Calculated properties

amorphous Ga-Zn-O with Ga:Zn = 2:1, Ga atom (bonded to 4 O; 3.50 Å from the defect) at an O vacancy (charge 0; the missing O was bonded to 2 Ga and 2 Zn; nearest metals Ga at 1.6 Å, Ga at 1.8 Å, Zn at 2.5 Å, Zn at 2.6 Å and Zn at 2.8 Å) by DFT (r2SCAN) (remark: such values missed their lab check; a learned potential made the glass) -> ⁷¹Ga C_Q 14.9 MHz, electric field gradient asymmetry parameter 0.43
a free-standing (101) film of 8 cation layers cut from polar orthorhombic (Pca21) HfO2, polar axis c, with 1 × (3 O replaced by 2 N) on each face per 36 Å² cell, faces named by its polarization as cut by LDA on r2SCAN+rVV10 geometries (remark: not checked against measurements; the film left that phase as it relaxed, and what it became depends on the search; the bare film is only metastable) -> reaction energy per 3 O replaced by 2 N in the bare film, consuming NH$_{3}$ and releasing H$_{2}$O (negative if favorable) 4.029 eV
iPr-amd adsorbed on Al/Cu-terminated η2-CuAl(001) (axes b < c < a), iPr-amd: N,N'-diisopropylacetamidinate by rev-vdW-DF2 -> total net Bader charge summed over the adsorbate atoms -1.00 e, work function change upon adsorption at one adsorbate per 1.48 nm² -0.79 eV, wavenumber of the stiffest harmonic adsorbate mode 3139 1/cm
[WF$_{5}$(H$_{2}$O)]⁻ anion in water, octahedral, S = 1 by B3LYP-D4/C-PCM with no outer waters -> O–H bond length for the most positively charged H 0.973 Å, zero-point energy (ZPE) 88.8 kJ mol⁻¹, coordination number of the W center 6
the reaction MoCp(CO)(NO)* → MoCp(CO)* + NO* on Mo(321) by harmonic transition-state theory on rev-vdW-DF2 (remark: this method missed its lab check on barriers) -> log10 k$_{f}$(200 °C) in s⁻¹ 8.0, log10 k$_{f}$(300 °C) in s⁻¹ 8.9, log10 k$_{f}$(400 °C) in s⁻¹ 9.5, log₁₀(k_−1/s⁻¹), reverse step, per site with θ = 1 for each reacting adsorbate, T = 300 °C 5.8
Si0.5Ge0.5(100), with OH on each dimer's Si and H on its Ge, on alternate sides of the row, Cl atom (bonded to Si of the surface) of reacted ClF3 (split into Cl (on Si) and 3 × F (on Si)), coverage 0.82 per nm² by PBEsol ΔSCF on r2SCAN+rVV10 geometries (remark: not checked against measurements; one random arrangement of the alloy; other products may be lower) -> XPS chemical shift of Cl 2p3/2 vs. Cl bonded to 3 F in ClF$_{3}$(g) -8.23 eV
F/Al(111) at a coverage of 10.9 atoms/nm², recoil ejection of AlF from the surface, center-of-mass impulse on AlF along the outward normal, with its Al atom 1.55 Å below the highest atom and 4 Al-F bonds to the substrate, cell area 0.83 nm², T = 0 K by r2SCAN+rVV10 on r2SCAN geometries (remark: the same calculation in r2SCAN missed its lab check on differences between elements' cohesive energies) -> unrelaxed binding energy of AlF (cost of removal as a neutral unit, all atoms fixed) 7.95 eV
0.25 ML O(hcp)/Ru(0001)-(2×2), surface Ru atom (bonded to 9 Ru, and to Mo of the adsorbate; 1.1 Å below the adsorbate-free surface's top heavy atom) beside intact adsorbed Mo(C6H6)2, surface concentration Γ = 0.99 nm⁻² by r2SCAN+rVV10 (remark: partly dissociated, with a bond stretched by over 18%; at best metastable, as a reacted form is lower; a bond of the surface opens) -> shortest Ru–Ru bond length 2.54 Å, Ru-Ru bond length (max) 2.93 Å, Ru–Mo(ads) bond length 2.26 Å
α-AlF3(01-12) at its fivefold site, top Al atom (originally bonded to 5 F) carrying 1 CF3COO (the surface has 1 F fewer), 1.92 nm² cell by r2SCAN+rVV10 -> net Bader charge on the Al atom 2.66 e, combined Bader charge of the ligands -0.85 e, outward shift of the Al atom 0.17 Å, minimum bond length of the Al atom to the surface 1.79 Å, number of surface atoms still bonded to the Al atom 5
4H-silicon carbide (P6$_{3}$mc, No. 186), complex of vanadium on the silicon site and arsenic on the silicon site, Si_h–Si_k site pair, M(q = +2) = 0 μ_B, M(q = +1) = 1 μ_B by DFT (r2SCAN) (remark: the pair isn't bound at some charges; such values missed their lab check) -> Franck–Condon energy E$_{FC}$ in final charge state +2, from the ground-state geometry of initial charge state +1 0.30 eV, S (q = +2, from the q = +1 geometry) 3.8, ħω_eff, charge state q = +2, along the +2/+1 configuration coordinate 69 meV, Franck–Condon energy E$_{FC}$ in final charge state +1, from the ground-state geometry of initial charge state +2 0.30 eV, S (q = +1, from the q = +2 geometry) 3.9, ħω_eff, charge state q = +1, along the +2/+1 configuration coordinate 68 meV
hydroxylated α-cristobalite SiO$_{2}$(101) (single silanols, 4.9 OH/nm²), C atom (in C2H5OSb; bonded to 3 H and C) of the adsorbed product of the step O-Sb(OEt)2* + H → O-Sb(OEt)* + EtOH (earlier: Sb(OEt)3 binds at O-H and loses OEt as EtOH), surface concentration Γ = 0.61 nm⁻² by r2SCAN+rVV10 (remark: the product may have lower forms) -> interatomic distance between bonded C and H atoms 1.09 Å, C–C bond length 1.51 Å, height along the surface normal, measured from the adsorbate-free slab's topmost heavy atom 1.3 Å
wurtzite AlN (P63mc), Ti on Al's site next to Zn on Al's site, charge +1, spin 1/2, about Cs symmetry, nucleus: N with 3 Al at 1.85 to 1.88 Å and 1 Zn at 1.95 Å, 3.29 Å from the atom with the most spin, mean of 2 alike by hybrid DFT (HSE06) -> local p-channel spin population (PAW-sphere projection) 0.049 electrons
rutile titanium dioxide (P4$_{2}$/mnm, No. 136), Ni$_\text{Ti}$ center, total magnetization (μB): 0 for q = 0, 1 for q = -1 by hybrid DFT (HSE06) (remark: the same atoms are lower as another defect; the spin is unsure; a lower electronic state was found; depends on the cell's size; such energies were too low in their lab check) -> vertical emission energy for radiative electron capture at charge state 0 1.90 eV
unmodified copper (110), ordered monolayer of the phosphonic acid C18H39O3P (R-PO(OH)2 → RPO3H* + ½ H2, R = octadecyl), molecules packed at 3.19 per nm², 2 to a cell by optB88-vdW on rev-vdW-DF2 geometries (remark: not checked against measurements; a thicker slab binds a little more weakly) -> monolayer formation energy per molecule from the uncoated substrate and the vapor (negative values favorable) -3.86 eV
dissociation of adsorbed AlHF into AlH* and F* on Al-terminated ZrAl$_{3}$(110) (D0₂₃ structure) by rev-vdW-DF2 (remark: this method missed its lab check) -> intrinsic activation energy of the surface step, from the adsorbed reactant 0.44 eV
an O vacancy near the interface of amorphous ZrO2 on amorphous Al2O3, 0.6 Å into the amorphous ZrO2 from interface 1, at a site bonded to 3 Zr, Fermi level at the VBM of amorphous ZrO2, against O2 molecules by HISS (remark: one site in one model; not converged with the cell's size; not checked against measurements) -> defect formation energy E$_{f}$ for q = +1 1.44 eV
an O vacancy near the interface of amorphous La2O3 on amorphous HfO2, 1.3 Å into the amorphous HfO2 from interface 1, at a site bonded to 3 Hf + 1 La by HISS (remark: one site in one model; a nearby site is lower; a lower state of another sort isn't counted; includes a wider rearrangement of the stack; the same calculation in HSE06 missed its lab check) -> disproportionation energy U_eff for 2 D^q → D^(q+1) + D^(q−1), q = 0 0.80 eV
the reaction SiH3CH3* → SiH2CH3* + H* on Si-terminated PtSi(011) (axes b < a < c) precovered with 15.8 Si per nm², 1.58 nm² cell by optB88-vdW//rev-vdW-DF2 (remark: the same calculation in rev-vdW-DF2 missed its lab check on clean surfaces' barriers; the surface itself rearranges; the search may have missed a lower arrangement of the layer) -> intrinsic activation energy of the surface step, from the adsorbed reactant 0.80 eV, transition-state energy referenced to the vapor-phase reactant 0.39 eV
the aqueous equilibrium [NiBr(H2O)5]⁺ + Br⁻ ⇌ [NiBr2(H2O)4] + H2O by LC-ωPBE-D3(BJ)/SMD//B3LYP-D4 with no outer waters (remark: the same calculation in ωB97M-V/SMD missed its lab check; the method's mean absolute error on like measurements is 10.4 log units) -> log10 of the association constant at 25 °C 4.6
one Nb atom on free-standing monolayer 1H-WS2 with two neighbouring S vacancies in the upper face, where it lands from above by r2SCAN+rVV10 -> Bader partial charge of niobium 0.91 e, Hirshfeld magnetic moment of Nb 0.34 Bohr magnetons, total spin moment M$_{tot}$ 1 Bohr magnetons, shortest Nb–W interatomic distance 2.52 Å, shortest Nb–S interatomic distance 2.61 Å
TS-4 in the hydrolysis of SiO$_{2}$ in pure water, modelled as Si-O bond cleavage in the Si(OH)F$_{2}$-OSiH$_{3}$ cluster, 4 further explicit waters, in pure water, associative path; at this point: Si-O breaks by ωB97M-V/SMD//B3LYP-D4 -> Wiberg bond index (WBI) for the Si-O bond to the departing group 0.25, q$_{IAO}$(central Si) 1.99 e, leaving O atom charge (IAO) -0.87 e
uncoated RuO$_{2}$(110) substrate, ordered monolayer of the sulfonic acid C12H26O3S (R-SO3H → RSO3* + H*, R = dodecyl, H* on a surface anion), molecules packed at 3.4 per nm², 2 to a cell by optB88-vdW on rev-vdW-DF2 geometries (remark: not checked against measurements; r2SCAN+rVV10's magnetism here may be an artefact; without spin, though the layer may be magnetic) -> monolayer formation energy per molecule from the uncoated substrate and the vapor (negative values favorable) -4.00 eV
amorphous InGaZnO$_{4}$ with 6.9 OH groups/nm², surface O atom (bonded to Ga, Zn and In, and to In of the adsorbate; 2.0 Å below the adsorbate-free surface's top heavy atom) beside the adsorbed product of the step O-In(acac)2* + H2O → O-In(OH)(acac)* + Hacac (earlier: In(acac)3 binds at O-H and loses acac as Hacac), surface concentration Γ = 0.86 nm⁻² by PBEsol ΔSCF on r2SCAN+rVV10 geometries (remark: its lab check passed, but had no case like this; one small patch, and a learned potential made the glass; the surface is metastable, as it has a lower form; the product may have lower forms) -> O 1s core-level binding energy (CLBE, from the surface's pre-adsorption vacuum level, aligned to one measured peak) 535.13 eV, E$_{B}$(O 1s) − E$_{B}$(substrate O 1s) 0.48 eV
monoclinic zirconia, nearest-neighbor Y$_\text{Zr}$–Al$_\text{Zr}$ pair, charge -2, atom: Y with 7 O at 2.17 to 2.43 Å, part of the defect by HSE06 ΔSCF on r2SCAN geometries (remark: such values missed their lab check, which had only other elements) -> Y 3d core-level binding energy shift relative to substitutional Y on the Zr site in charge state -1 0.10 eV